Relaxed structures from a DFT study of Bi at the Σ7 (321)[-111] symmetric tilt grain boundary in bcc Mo

They can include metastable forms and reference structures, such as a clean host or a free molecule. Learned potentials proposed many of the starting structures, and made any amorphous part.

A periodic cell (Mo150), relaxed in r2SCAN with the first 20 atoms held:
150
Lattice="7.2764 6.8065 0 -6.3669 6.8065 0 0 0 25.7458" pbc="T T T"
Mo -0.894 1.156 0.536
Mo -4.533 7.961 0.536
Mo -1.804 7.962 0.536
Mo 0.925 7.962 0.536
Mo 3.654 7.962 0.536
Mo -1.869 3.673 0.943
Mo 0.859 3.672 0.943
Mo 3.588 3.673 0.943
Mo -0.05 10.479 0.943
Mo 2.678 10.479 0.943
Mo 0.036 1.312 23.963
Mo -3.602 8.119 23.963
Mo -0.873 8.119 23.963
Mo 1.855 8.119 23.963
Mo 4.584 8.119 23.963
Mo -2.767 5.698 24.999
Mo -0.039 5.698 24.999
Mo 2.69 5.698 24.999
Mo 5.419 5.698 24.999
Mo 1.78 12.504 24.999
Mo -5.463 6.002 2.028
Mo -2.733 6.001 2.026
Mo -0.005 5.999 2.025
Mo 2.722 6 2.027
Mo 5.449 6 2.025
Mo -0.009 1.69 2.876
Mo -3.647 8.496 2.879
Mo -0.921 8.495 2.879
Mo 1.806 8.494 2.878
Mo 4.539 8.496 2.875
Mo -3.637 4.076 3.607
Mo -0.907 4.077 3.612
Mo 1.82 4.075 3.614
Mo -1.822 10.882 3.612
Mo 0.908 10.883 3.607
Mo -4.562 6.513 4.505
Mo -1.834 6.511 4.506
Mo 0.896 6.508 4.51
Mo 3.622 6.508 4.507
Mo 6.352 6.511 4.507
Mo -1.825 2.145 5.326
Mo 0.905 2.148 5.336
Mo -2.742 8.956 5.345
Mo -0.017 8.951 5.338
Mo 2.718 8.95 5.328
Mo -2.721 4.567 6.145
Mo 1.817 11.373 6.14
Mo 0.004 4.566 6.153
Mo 2.732 4.565 6.163
Mo -0.917 11.376 6.153
Mo -0.004 0.204 7.003
Mo -3.639 7.017 7.008
Mo -0.91 7.006 7.008
Mo 1.819 6.997 7.007
Mo 4.55 7.005 7.007
Mo -0.886 2.626 7.835
Mo 0.891 9.428 7.818
Mo 3.661 9.428 7.82
Mo 1.818 2.636 7.881
Mo -1.829 9.439 7.886
Mo -4.538 5.068 8.605
Mo -1.792 5.052 8.646
Mo -0.003 11.861 8.649
Mo 0.929 5.04 8.67
Mo 3.653 5.034 8.68
Mo -5.459 7.528 9.528
Mo -2.707 7.535 9.527
Mo 0.009 7.491 9.53
Mo 2.757 7.476 9.508
Mo 5.48 7.496 9.518
Mo 1.775 9.87 10.192
Mo -2.61 3.065 10.31
Mo 0.053 3.082 10.475
Mo 2.752 3.083 10.512
Mo -0.913 9.893 10.48
Mo -3.612 5.627 10.986
Mo -0.918 5.519 11.069
Mo 1.803 5.503 11.087
Mo 4.533 5.493 11.1
Mo 0.889 12.335 11.073
Mo 3.696 7.92 12.05
Mo -0.864 1.141 12.09
Mo -4.473 7.921 12.137
Mo -1.733 7.918 12.131
Mo 0.977 7.949 12.106
Mo 2.853 10.449 12.268
Mo -0.029 5.652 13.421
Mo 2.692 5.697 13.422
Mo 5.428 5.731 13.438
Mo -2.756 5.543 13.467
Mo 1.78 12.58 13.472
Mo 0.927 3.133 13.848
Mo -2.761 9.984 13.832
Mo 0.017 9.971 13.909
Mo 2.66 9.911 14.477
Mo -1.874 7.612 14.894
Mo 0.844 7.603 14.95
Mo 6.337 7.68 14.939
Mo 3.628 7.569 15.013
Mo -4.564 7.652 14.957
Mo -0.931 5.121 15.795
Mo 1.797 5.11 15.791
Mo 4.527 5.128 15.792
Mo -3.651 5.171 15.883
Mo 0.864 11.971 15.851
Mo 2.702 2.745 16.54
Mo -0.962 9.543 16.534
Mo -0.024 2.741 16.56
Mo 4.568 9.523 16.642
Mo 1.747 9.511 16.705
Mo -2.731 7.116 17.448
Mo -0.03 7.082 17.433
Mo -5.474 7.123 17.457
Mo 2.712 7.08 17.461
Mo 5.455 7.107 17.465
Mo -1.821 4.666 18.297
Mo 0.903 4.656 18.28
Mo 3.631 4.657 18.28
Mo -0.025 11.474 18.303
Mo 2.715 11.479 18.32
Mo -0.911 2.243 19.124
Mo 1.805 2.246 19.094
Mo -1.839 9.045 19.091
Mo 0.876 9.043 19.128
Mo 3.634 9.047 19.12
Mo -3.647 6.609 19.958
Mo -0.919 6.601 19.954
Mo 1.808 6.602 19.953
Mo 4.537 6.607 19.954
Mo 0.9 13.413 19.965
Mo -2.73 4.175 20.827
Mo 0 4.176 20.822
Mo 2.725 4.174 20.817
Mo -0.92 10.985 20.826
Mo 1.814 10.98 20.831
Mo 0.906 1.765 21.597
Mo -2.736 8.572 21.589
Mo -0.011 8.57 21.591
Mo 2.721 8.57 21.601
Mo 5.45 8.572 21.598
Mo -4.556 6.1 22.459
Mo -1.827 6.101 22.455
Mo 0.902 6.098 22.454
Mo 3.626 6.1 22.456
Mo 6.355 6.101 22.454
Mo -0.922 3.726 23.425
Mo 1.807 3.724 23.426
Mo -1.832 10.531 23.424
Mo 0.897 10.531 23.424
Mo 3.627 10.532 23.428

A periodic cell (BiMo149), relaxed in r2SCAN with the first 20 atoms held:
150
Lattice="7.2764 6.8065 0 -6.3669 6.8065 0 0 0 25.7458" pbc="T T T"
Mo -0.894 1.156 0.536
Mo -4.533 7.961 0.536
Mo -1.804 7.962 0.536
Mo 0.925 7.962 0.536
Mo 3.654 7.962 0.536
Mo -1.869 3.673 0.943
Mo 0.859 3.672 0.943
Mo 3.588 3.673 0.943
Mo -0.05 10.479 0.943
Mo 2.678 10.479 0.943
Mo 0.036 1.312 23.963
Mo -3.602 8.119 23.963
Mo -0.873 8.119 23.963
Mo 1.855 8.119 23.963
Mo 4.584 8.119 23.963
Mo -2.767 5.698 24.999
Mo -0.039 5.698 24.999
Mo 2.69 5.698 24.999
Mo 5.419 5.698 24.999
Mo 1.78 12.504 24.999
Mo -5.477 6.01 2.038
Mo -2.749 6.01 2.037
Mo -0.021 6.012 2.038
Mo 2.709 6.011 2.038
Mo 5.438 6.011 2.039
Mo -0.026 1.705 2.89
Mo -3.664 8.513 2.887
Mo -0.937 8.514 2.888
Mo 1.793 8.514 2.887
Mo 4.521 8.513 2.889
Mo -3.657 4.094 3.627
Mo -0.927 4.094 3.627
Mo 1.803 4.094 3.623
Mo -1.837 10.901 3.626
Mo 0.892 10.9 3.626
Mo -4.588 6.532 4.526
Mo -1.859 6.536 4.524
Mo 0.871 6.536 4.521
Mo 3.6 6.536 4.524
Mo 6.329 6.535 4.525
Mo -1.857 2.173 5.361
Mo 0.871 2.172 5.359
Mo -2.769 8.982 5.361
Mo -0.036 8.983 5.357
Mo 2.691 8.983 5.36
Mo -2.761 4.595 6.173
Mo -0.032 4.594 6.164
Mo 2.701 4.596 6.172
Mo -0.938 11.404 6.172
Mo 1.789 11.404 6.18
Mo -0.035 0.237 7.038
Mo -3.674 7.043 7.031
Mo -0.947 7.045 7.026
Mo 1.785 7.049 7.026
Mo 4.514 7.041 7.03
Mo -0.951 2.666 7.904
Mo 1.779 2.667 7.903
Mo -1.854 9.479 7.895
Mo 0.867 9.479 7.902
Mo 3.601 9.472 7.908
Mo 0.861 5.077 8.63
Mo -4.572 5.073 8.675
Mo -1.848 5.08 8.666
Mo 3.612 5.08 8.666
Mo -0.035 11.884 8.689
Mo -5.491 7.548 9.544
Mo -2.759 7.556 9.534
Mo -0.038 7.569 9.534
Mo 2.689 7.561 9.528
Mo 5.426 7.545 9.551
Mo -2.741 3.114 10.541
Mo -0.017 3.116 10.533
Mo 2.713 3.106 10.469
Mo -0.927 9.927 10.536
Mo 1.799 9.931 10.534
Mo -0.983 5.544 11.043
Mo 4.481 5.548 11.046
Mo 1.684 5.58 10.954
Mo -3.687 5.544 11.058
Mo 0.864 12.355 11.055
Mo -0.878 1.138 12.124
Mo -4.54 7.929 12.107
Mo -1.808 7.937 12.126
Mo 0.911 7.96 12.121
Mo 3.68 7.982 12.116
Bi 2.748 5.5 13.38
Mo -2.749 5.623 13.392
Mo -0.094 5.618 13.38
Mo 5.554 5.622 13.383
Mo 1.825 12.418 13.386
Mo -1.761 3.101 13.843
Mo 0.931 3.086 13.88
Mo -2.591 9.738 13.861
Mo 0.088 9.909 13.862
Mo 2.798 9.924 13.853
Mo -4.53 7.575 14.925
Mo -1.782 7.561 14.94
Mo 0.936 7.569 14.906
Mo 3.713 7.63 14.947
Mo 6.411 7.584 14.929
Mo -3.612 5.094 15.775
Mo -0.902 5.083 15.792
Mo 4.58 5.092 15.768
Mo 0.944 11.893 15.782
Mo 1.792 5.09 15.882
Mo 0.006 2.7 16.53
Mo 2.747 2.693 16.55
Mo -0.879 9.496 16.532
Mo 1.834 9.509 16.533
Mo 4.56 9.505 16.539
Mo -5.43 7.07 17.426
Mo -2.704 7.074 17.433
Mo 0.029 7.082 17.428
Mo 2.761 7.075 17.439
Mo 5.493 7.07 17.43
Mo 0.022 11.441 18.249
Mo -1.793 4.64 18.269
Mo 0.929 4.633 18.288
Mo 3.672 4.631 18.265
Mo 2.755 11.438 18.261
Mo -0.895 2.218 19.077
Mo 1.834 2.219 19.079
Mo -1.799 9.027 19.081
Mo 0.926 9.023 19.08
Mo 3.656 9.024 19.077
Mo -3.621 6.586 19.937
Mo -0.893 6.583 19.936
Mo 1.84 6.585 19.937
Mo 4.569 6.581 19.935
Mo 0.929 13.389 19.935
Mo -2.714 4.159 20.806
Mo 0.016 4.158 20.816
Mo 2.749 4.158 20.804
Mo -0.889 10.964 20.804
Mo 1.837 10.967 20.802
Mo 0.918 1.75 21.582
Mo -2.72 8.557 21.58
Mo 0.01 8.558 21.581
Mo 2.739 8.557 21.58
Mo 5.467 8.555 21.58
Mo -4.546 6.091 22.445
Mo -1.819 6.093 22.448
Mo 0.911 6.093 22.446
Mo 3.64 6.091 22.445
Mo 6.369 6.092 22.446
Mo -0.912 3.72 23.413
Mo 1.817 3.72 23.421
Mo -1.823 10.526 23.417
Mo 0.904 10.527 23.416
Mo 3.632 10.526 23.415

A slab (BiMo150), relaxed in r2SCAN with the first 20 atoms held:
151
Lattice="7.2764 6.8065 0 -6.3669 6.8065 0 0 0 37.22" pbc="T T F"
Mo 0.014 1.483 17.141
Mo -3.624 8.29 17.141
Mo -0.895 8.29 17.141
Mo 1.833 8.29 17.141
Mo 4.562 8.29 17.141
Mo -2.746 5.765 18.059
Mo -0.018 5.765 18.059
Mo 2.711 5.765 18.059
Mo 5.44 5.765 18.059
Mo 1.801 12.571 18.059
Mo -0.871 1.008 19.441
Mo -4.51 7.814 19.441
Mo -1.781 7.814 19.441
Mo 0.948 7.814 19.441
Mo 3.676 7.814 19.441
Mo -1.858 3.556 19.504
Mo 0.871 3.555 19.504
Mo 3.599 3.556 19.504
Mo -0.039 10.362 19.504
Mo 2.69 10.362 19.504
Mo -2.734 5.776 6.503
Mo -0.005 5.776 6.503
Mo 2.723 5.776 6.503
Mo 5.452 5.776 6.503
Mo 1.814 12.582 6.503
Mo -1.852 3.376 7.245
Mo 0.877 3.376 7.246
Mo 3.605 3.376 7.246
Mo -0.033 10.183 7.246
Mo 2.696 10.183 7.246
Mo -4.536 7.758 7.955
Mo -1.807 7.758 7.955
Mo 0.921 7.758 7.955
Mo 3.65 7.759 7.955
Mo 6.379 7.758 7.955
Mo -3.6 5.33 8.82
Mo -0.871 5.33 8.82
Mo 1.858 5.33 8.82
Mo 4.586 5.329 8.82
Mo 0.948 12.136 8.82
Mo -2.686 2.898 9.653
Mo 0.042 2.898 9.653
Mo 2.771 2.898 9.653
Mo -0.867 9.705 9.653
Mo 1.861 9.705 9.653
Mo -5.423 7.272 10.501
Mo -2.694 7.272 10.501
Mo 0.035 7.272 10.501
Mo 2.763 7.271 10.501
Mo 5.492 7.272 10.501
Mo -1.806 4.833 11.369
Mo 0.922 4.833 11.369
Mo 3.651 4.833 11.369
Mo 0.013 11.639 11.369
Mo 2.742 11.639 11.369
Mo -0.898 2.403 12.2
Mo 1.831 2.403 12.2
Mo -1.807 9.21 12.2
Mo 0.921 9.21 12.2
Mo 3.65 9.21 12.2
Mo -3.629 6.781 13.039
Mo -0.901 6.781 13.039
Mo 1.828 6.781 13.039
Mo 4.557 6.781 13.039
Mo 0.918 13.587 13.039
Mo -2.713 4.348 13.892
Mo 0.015 4.348 13.891
Mo 2.744 4.348 13.891
Mo -0.894 11.155 13.891
Mo 1.834 11.155 13.892
Mo 0.92 1.928 14.705
Mo -2.718 8.735 14.705
Mo 0.011 8.735 14.705
Mo 2.74 8.735 14.705
Mo 5.468 8.735 14.705
Mo -4.545 6.285 15.542
Mo -1.817 6.285 15.543
Mo 0.912 6.285 15.543
Mo 3.641 6.285 15.543
Mo 6.369 6.285 15.542
Mo -0.895 3.864 16.474
Mo 1.834 3.864 16.473
Mo -1.804 10.671 16.473
Mo 0.925 10.671 16.473
Mo 3.654 10.671 16.474
Mo -2.743 5.808 20.867
Mo -0.014 5.807 20.865
Mo 2.714 5.807 20.866
Mo 5.442 5.807 20.866
Mo 1.802 12.613 20.867
Mo 0.012 1.526 21.752
Mo -3.624 8.332 21.752
Mo -0.896 8.332 21.753
Mo 1.83 8.332 21.752
Mo 4.559 8.332 21.751
Mo -3.621 3.902 22.434
Mo -0.891 3.901 22.438
Mo 1.837 3.901 22.441
Mo -1.801 10.707 22.44
Mo 0.927 10.708 22.439
Mo -4.552 6.328 23.366
Mo -1.822 6.324 23.365
Mo 0.905 6.326 23.366
Mo 3.632 6.324 23.365
Mo 6.362 6.325 23.366
Mo -1.82 1.966 24.189
Mo 0.915 1.964 24.185
Mo -2.726 8.771 24.192
Mo -0.003 8.77 24.195
Mo 2.725 8.769 24.189
Mo -2.724 4.385 24.999
Mo 0.011 4.381 25.009
Mo 2.736 4.377 25.011
Mo -0.903 11.186 25.009
Mo 1.826 11.186 25.003
Mo 0.008 0.006 25.859
Mo -3.63 6.815 25.859
Mo -0.906 6.812 25.861
Mo 1.823 6.812 25.865
Mo 4.553 6.806 25.859
Mo -0.888 2.439 26.695
Mo 1.852 2.445 26.73
Mo -1.799 9.257 26.738
Mo 0.928 9.257 26.721
Mo 3.662 9.254 26.718
Mo -4.511 4.873 27.562
Mo -1.777 4.876 27.566
Mo 0.95 4.876 27.563
Mo 3.669 4.875 27.576
Mo 0.035 11.682 27.57
Mo -5.42 7.293 28.395
Mo -2.688 7.293 28.411
Mo 0.035 7.306 28.413
Mo 2.77 7.33 28.38
Mo 5.486 7.307 28.395
Mo -2.735 2.932 29.244
Mo -0.02 2.905 29.188
Mo 2.754 2.932 29.339
Mo -0.911 9.739 29.282
Mo 1.811 9.733 29.266
Mo -3.65 5.299 29.979
Mo -0.949 5.334 30.03
Mo 1.802 5.388 30.005
Mo 4.526 5.374 29.987
Mo 0.867 12.181 29.981
Mo -4.527 7.704 30.72
Mo -1.834 7.721 30.738
Mo 0.898 7.76 30.719
Mo 3.656 7.77 30.705
Mo 6.341 7.793 30.755
Bi 0.91 3.408 31.907

A slab (BiMo149), relaxed in r2SCAN with the first 20 atoms held:
150
Lattice="7.2764 6.8065 0 -6.3669 6.8065 0 0 0 37.22" pbc="T T F"
Mo 0.014 1.483 17.141
Mo -3.624 8.29 17.141
Mo -0.895 8.29 17.141
Mo 1.833 8.29 17.141
Mo 4.562 8.29 17.141
Mo -2.746 5.765 18.059
Mo -0.018 5.765 18.059
Mo 2.711 5.765 18.059
Mo 5.44 5.765 18.059
Mo 1.801 12.571 18.059
Mo -0.871 1.008 19.441
Mo -4.51 7.814 19.441
Mo -1.781 7.814 19.441
Mo 0.948 7.814 19.441
Mo 3.676 7.814 19.441
Mo -1.858 3.556 19.504
Mo 0.871 3.555 19.504
Mo 3.599 3.556 19.504
Mo -0.039 10.362 19.504
Mo 2.69 10.362 19.504
Mo -2.734 5.774 6.503
Mo -0.006 5.774 6.503
Mo 2.723 5.774 6.503
Mo 5.452 5.774 6.503
Mo 1.814 12.581 6.503
Mo -1.852 3.375 7.245
Mo 0.876 3.375 7.245
Mo 3.605 3.375 7.245
Mo -0.033 10.181 7.245
Mo 2.696 10.181 7.245
Mo -4.536 7.757 7.955
Mo -1.808 7.757 7.955
Mo 0.921 7.757 7.955
Mo 3.65 7.757 7.955
Mo 6.378 7.757 7.955
Mo -3.6 5.328 8.82
Mo -0.872 5.328 8.82
Mo 1.857 5.328 8.82
Mo 4.586 5.328 8.82
Mo 0.948 12.135 8.82
Mo -2.687 2.897 9.653
Mo 0.042 2.897 9.653
Mo 2.771 2.897 9.653
Mo -0.868 9.704 9.653
Mo 1.861 9.704 9.653
Mo -5.423 7.27 10.501
Mo -2.695 7.27 10.501
Mo 0.034 7.27 10.501
Mo 2.763 7.27 10.501
Mo 5.491 7.271 10.501
Mo -1.807 4.832 11.369
Mo 0.922 4.832 11.369
Mo 3.651 4.832 11.369
Mo 0.013 11.638 11.369
Mo 2.741 11.638 11.369
Mo -0.898 2.402 12.2
Mo 1.83 2.402 12.2
Mo -1.808 9.209 12.2
Mo 0.921 9.208 12.2
Mo 3.649 9.209 12.2
Mo -3.63 6.78 13.039
Mo -0.901 6.78 13.039
Mo 1.827 6.78 13.039
Mo 4.556 6.78 13.039
Mo 0.918 13.586 13.039
Mo -2.714 4.347 13.892
Mo 0.015 4.347 13.892
Mo 2.744 4.347 13.892
Mo -0.895 11.154 13.892
Mo 1.834 11.154 13.892
Mo 0.92 1.927 14.705
Mo -2.718 8.734 14.705
Mo 0.01 8.734 14.705
Mo 2.739 8.734 14.705
Mo 5.468 8.734 14.705
Mo -4.546 6.284 15.543
Mo -1.817 6.285 15.543
Mo 0.912 6.285 15.543
Mo 3.641 6.285 15.543
Mo 6.369 6.285 15.543
Mo -0.894 3.864 16.473
Mo 1.834 3.864 16.474
Mo -1.805 10.67 16.474
Mo 0.924 10.67 16.474
Mo 3.653 10.67 16.474
Mo -2.744 5.807 20.862
Mo -0.023 5.809 20.868
Mo 2.707 5.809 20.867
Mo 5.437 5.81 20.866
Mo 1.799 12.619 20.872
Mo 0.004 1.532 21.751
Mo -3.633 8.337 21.752
Mo -0.907 8.336 21.755
Mo 1.823 8.336 21.753
Mo 4.552 8.338 21.751
Mo -3.629 3.906 22.44
Mo -0.9 3.906 22.445
Mo 1.829 3.904 22.439
Mo -1.81 10.71 22.442
Mo 0.918 10.71 22.442
Mo -4.562 6.329 23.354
Mo -1.838 6.332 23.371
Mo 0.895 6.333 23.367
Mo 3.624 6.33 23.362
Mo 6.351 6.331 23.363
Mo -1.831 1.97 24.187
Mo 0.902 1.964 24.194
Mo -2.742 8.774 24.201
Mo -0.013 8.775 24.193
Mo 2.719 8.774 24.188
Mo -2.737 4.39 25.009
Mo -0.004 4.383 25.002
Mo 2.724 4.384 25.002
Mo -0.916 11.187 25.009
Mo 1.814 11.195 25.007
Mo 0 0.012 25.855
Mo -3.643 6.817 25.88
Mo -0.917 6.817 25.866
Mo 1.808 6.817 25.859
Mo 4.543 6.815 25.855
Mo -0.898 2.46 26.718
Mo 1.836 2.456 26.74
Mo -1.808 9.255 26.724
Mo 0.926 9.268 26.716
Mo 3.652 9.262 26.716
Mo -4.517 4.884 27.586
Mo -1.791 4.879 27.565
Mo 0.945 4.869 27.561
Mo 3.662 4.874 27.558
Mo 0.019 11.679 27.556
Mo -5.475 7.305 28.388
Mo -2.729 7.318 28.407
Mo -0.004 7.314 28.406
Mo 2.743 7.311 28.388
Mo 5.464 7.312 28.391
Mo -0.886 9.754 29.249
Mo -2.744 2.934 29.266
Mo -0.023 2.939 29.258
Mo 2.738 2.911 29.278
Mo 1.826 9.752 29.261
Mo -0.906 5.325 29.939
Mo -3.663 5.377 29.977
Mo 1.779 5.351 29.96
Mo 4.487 5.37 29.969
Mo 0.845 12.163 29.968
Mo 6.308 7.749 30.745
Mo -4.784 7.754 30.718
Mo 0.91 7.761 30.686
Mo 3.603 7.755 30.706
Bi -1.975 7.838 31.339

A slab (BiMo149), relaxed in r2SCAN with the first 20 atoms held:
150
Lattice="7.2764 6.8065 0 -6.3669 6.8065 0 0 0 37.22" pbc="T T F"
Mo 0.014 1.483 17.141
Mo -3.624 8.29 17.141
Mo -0.895 8.29 17.141
Mo 1.833 8.29 17.141
Mo 4.562 8.29 17.141
Mo -2.746 5.765 18.059
Mo -0.018 5.765 18.059
Mo 2.711 5.765 18.059
Mo 5.44 5.765 18.059
Mo 1.801 12.571 18.059
Mo -0.871 1.008 19.441
Mo -4.51 7.814 19.441
Mo -1.781 7.814 19.441
Mo 0.948 7.814 19.441
Mo 3.676 7.814 19.441
Mo -1.858 3.556 19.504
Mo 0.871 3.555 19.504
Mo 3.599 3.556 19.504
Mo -0.039 10.362 19.504
Mo 2.69 10.362 19.504
Bi -2.784 9.882 6.416
Mo -2.722 5.732 6.513
Mo 5.424 5.738 6.53
Mo -0.002 5.8 6.489
Mo 2.639 5.836 6.526
Mo 1.81 12.566 6.518
Mo -1.845 3.375 7.235
Mo 2.679 10.174 7.223
Mo 0.804 3.411 7.251
Mo 0.043 10.156 7.284
Mo 6.358 7.739 7.935
Mo -1.787 7.711 7.998
Mo 0.924 7.749 7.969
Mo -4.538 7.754 7.959
Mo 3.631 7.767 7.956
Mo -3.603 5.313 8.823
Mo -0.874 5.327 8.839
Mo 1.862 5.315 8.839
Mo 4.578 5.311 8.809
Mo 0.951 12.129 8.825
Mo -2.692 2.892 9.652
Mo 0.033 2.893 9.656
Mo 2.773 2.889 9.656
Mo -0.883 9.708 9.66
Mo 1.867 9.701 9.678
Mo -5.43 7.268 10.48
Mo -2.695 7.267 10.501
Mo 0.036 7.261 10.52
Mo 2.761 7.268 10.507
Mo 5.484 7.254 10.49
Mo -1.809 4.83 11.37
Mo 0.919 4.829 11.369
Mo 3.645 4.828 11.368
Mo 0.009 11.638 11.371
Mo 2.741 11.634 11.371
Mo -0.894 2.4 12.196
Mo 1.838 2.403 12.177
Mo -1.808 9.206 12.201
Mo 0.916 9.207 12.198
Mo 3.661 9.199 12.204
Mo -3.632 6.781 13.034
Mo -0.901 6.776 13.042
Mo 1.829 6.778 13.046
Mo 4.555 6.774 13.037
Mo 0.916 13.589 13.035
Mo -2.715 4.346 13.893
Mo 0.018 4.338 13.888
Mo 2.742 4.345 13.889
Mo 1.835 11.15 13.89
Mo -0.895 11.153 13.893
Mo 0.917 1.924 14.712
Mo -2.723 8.732 14.698
Mo 0.01 8.734 14.704
Mo 2.74 8.732 14.706
Mo 5.468 8.731 14.706
Mo -4.547 6.283 15.541
Mo -1.818 6.282 15.541
Mo 0.91 6.283 15.543
Mo 3.64 6.281 15.544
Mo 6.368 6.282 15.542
Mo -0.896 3.863 16.475
Mo 1.832 3.862 16.474
Mo -1.806 10.668 16.473
Mo 0.924 10.67 16.473
Mo 3.653 10.669 16.474
Mo -2.75 5.811 20.866
Mo -0.021 5.81 20.867
Mo 2.709 5.81 20.866
Mo 5.437 5.81 20.865
Mo 1.799 12.615 20.866
Mo 0.004 1.531 21.751
Mo -3.634 8.338 21.752
Mo -0.905 8.338 21.752
Mo 1.824 8.338 21.752
Mo 4.553 8.337 21.752
Mo -3.629 3.906 22.439
Mo -0.901 3.907 22.439
Mo 1.828 3.907 22.44
Mo -1.81 10.713 22.44
Mo 0.919 10.713 22.44
Mo -4.563 6.332 23.366
Mo -1.834 6.332 23.366
Mo 0.895 6.332 23.366
Mo 3.624 6.332 23.366
Mo 6.352 6.332 23.366
Mo -1.831 1.971 24.19
Mo 0.897 1.971 24.19
Mo -2.741 8.778 24.19
Mo -0.012 8.777 24.19
Mo 2.717 8.777 24.19
Mo -2.735 4.386 25.005
Mo -0.006 4.386 25.005
Mo 2.723 4.386 25.005
Mo -0.916 11.192 25.005
Mo 1.813 11.192 25.005
Mo -0.008 0.011 25.859
Mo -3.647 6.818 25.859
Mo -0.918 6.818 25.859
Mo 1.811 6.818 25.859
Mo 4.539 6.818 25.859
Mo -0.897 2.454 26.721
Mo 1.832 2.454 26.721
Mo -1.806 9.26 26.721
Mo 0.922 9.26 26.721
Mo 3.651 9.26 26.721
Mo -4.526 4.879 27.567
Mo -1.797 4.879 27.567
Mo 0.931 4.879 27.567
Mo 3.66 4.879 27.567
Mo 0.022 11.685 27.567
Mo -5.442 7.314 28.402
Mo -2.713 7.314 28.402
Mo 0.015 7.314 28.402
Mo 2.744 7.314 28.402
Mo 5.473 7.314 28.402
Mo -2.737 2.934 29.27
Mo -0.008 2.934 29.27
Mo 2.721 2.934 29.27
Mo -0.918 9.74 29.27
Mo 1.811 9.74 29.27
Mo -3.697 5.359 29.974
Mo -0.968 5.359 29.974
Mo 1.761 5.359 29.974
Mo 4.489 5.359 29.974
Mo 0.851 12.165 29.974
Mo -4.578 7.757 30.718
Mo -1.849 7.757 30.718
Mo 0.88 7.757 30.718
Mo 3.608 7.757 30.718
Mo 6.337 7.757 30.718
